Compound & Functional & Calculated smallest valence-to-conduction band gap at the same k-point [eV] \\
\hline
antiperovskite PbSr₃O & DFT-HSE06 & 0.211 \\